Computed values

A (001) slab of scheelite-type INaO4 [No. 88] (11.4-Å-thick slab) was studied in DFT-r2SCAN, where its mean distance to the nearest neighbour equals 1.891 Å, its distance between the film's outermost nuclei equals 10.89 Å and its shortest distance between two atoms equals 1.769 Å. A (010) slab of baddeleyite-type NOTa (7.6-Å-thick slab) was studied in DFT-PBE, where its mean distance to the nearest neighbour equals 1.972 Å, its distance between the film's outermost nuclei equals 6.527 Å and its shortest distance between two atoms equals 1.896 Å.